1. AgInSe2 (silver indium selenide) in Ama2: HSE06 (remark: doubtful: it includes the strain energy of another functional's geometry) heat of formation -0.51 eV per atom [lab value: AgInSe2 (I-42d): formation enthalpy = -241.8 kJ/mol]